Compound, Case, Method, Remark, Reaction energy (from the separated reactants to the adsorbed products) [eV], Reaction energy (from the separated reactants to the separated products) [eV]
amorphous HfO2 with 6.7 F per nm², "reaction [C4H9S]* + Ru(tmm)(CO)3 → [C4H9S]Ru(tmm)(CO)2* + CO (Ru(tmm)(CO)3 = tricarbonyl(trimethylenemethane)ruthenium) at a full inhibitor layer of butanethiol (bound by BuSH + F* → C4H9S* + HF; 4.2 per nm²), 1.19 nm² cell", rev-vdW-DF2//r²SCAN+rVV10, not checked against measurements; one patch of a glass that a learned potential made; the slab has a lower form, 1.41, 1.57